DFT results

rhombohedral HfAlScMgO6 (R3), keeping the MgAlGaHfO6 lattice by r2SCAN+rVV10 -> directional harmonic mean hole mass ⟨1/mh*⟩⁻¹ 1.216 m_0
rhombohedral Li4BaSb2 (R-3m) by r²SCAN -> directional harmonic mean hole mass ⟨1/mh*⟩⁻¹ 0.362 m_0
tetragonal InCs2Cl5 (P4/mmm) by HSE (remark: doubtful) -> directional harmonic mean hole mass ⟨1/mh*⟩⁻¹ 1.899 m_0
tetragonal Al2GeS (I-42d) by GGA-PBEsol -> directional harmonic mean hole mass ⟨1/mh*⟩⁻¹ 0.534 m_0, G_VRH 32.26 GPa, isotropic Young's modulus in the Voigt–Reuss–Hill (VRH) scheme 83.25 GPa, C11 91.22 GPa, C12 55.75 GPa
monoclinic SnRhTe (P2_1/c) by rMS-RPBEl (remark: doubtful: the gap is so narrow that the bands may be inverted) -> directional harmonic mean hole mass ⟨1/mh*⟩⁻¹ 0.248 m_0
C6FI2N3O6 (C2), at 1 GPa by rVV10 (remark: doubtful) -> directional harmonic mean hole mass ⟨1/mh*⟩⁻¹ 3.554 m_0
monoclinic Al2Te2ClBr (Cm) by rVV10 -> directional harmonic mean hole mass ⟨1/mh*⟩⁻¹ 0.519 m_0, G_VRH 7.61 GPa, isotropic Young's modulus in the Voigt–Reuss–Hill (VRH) scheme 19.55 GPa, Voigt-Reuss-Hill Poisson ratio ν_VRH 0.285
trigonal Zn5PbS6 (P3m1) by r²SCAN -> directional harmonic mean hole mass ⟨1/mh*⟩⁻¹ 0.568 m_0
AsCl5 (C2/m), at 2 GPa by LDA (remark: doubtful) -> directional harmonic mean hole mass ⟨1/mh*⟩⁻¹ 2.151 m_0
triclinic C10H20MgO12 (P-1), P = 1 GPa by r2SCAN+D3(BJ) -> directional harmonic mean hole mass ⟨1/mh*⟩⁻¹ 4.015 m_0
triclinic C2BrNO (P-1), keeping the C2ClNO lattice by rev-vdW-DF2 (remark: doubtful) -> directional harmonic mean hole mass ⟨1/mh*⟩⁻¹ 3.082 m_0
orthorhombic PbTlI2Br (Pmmm), P = 2 GPa by LDA -> directional harmonic mean hole mass ⟨1/mh*⟩⁻¹ 0.276 m_0